Calculations on the V_Ca^{0} defect (next to 10 Ca and 2 Y) in Ca8Y intermetallic in I4/mmm, No. 139 (27-atom host supercell) with r²SCAN yield an average outward displacement of the defect's nearest neighbors of -0.018 Å and a greatest distance moved by any host atom of 0.211 Å.
Calculations on the (101) surface of Hf4FeSi (hafnium iron silicide) in P4/mcc, No. 124 (4.1 Å thick layer) with GAM yield a mean density of states in a window of roughly ±0.2 eV centred on EF of 1.102 states/eV per atom.